DFT results

When La3SbO7 in Cmcm is calculated with r2SCANh, the high-frequency relative permittivity is 3.98, the min ω_opt(Γ) is 42 1/cm and the max. Gamma-point phonon frequency (incl. LO/TO splitting) is 743 1/cm. We ran HSE06, on the structure from r2SCAN+U on manganese orthotitanate in Imma and found that its high-frequency relative permittivity is 4.73.